EAM (force field) run on TaW3 (Ama2) finished: bulk modulus B0 = 241 GPa